Simulation summary

formula, case, method, remark, "max_(i<j) (Ej − Ei) along the reaction path, including desorption [eV]"
"GaN(0001), with three Cl for every four top Ga atoms", "ligand transfer Cl* + HCOOH → HCOO* + HCl, which hands HCOO to a top Ga atom (originally bonded to 3 N and 2 Cl), 1.05 nm² cell", rev-vdW-DF2//r²SCAN+rVV10, r2SCAN+rVV10 missed its lab check on barriers; a higher saddle may lie on the way; includes a rearrangement after desorption; the polar slab has an unscreened field, 1.16